formula; symmetry; case; functional; volume [Å³ per atom]
Sr2ZrNbO6; P4/mmm, No. 123; input structure in space group P4mm; AM05; 13.6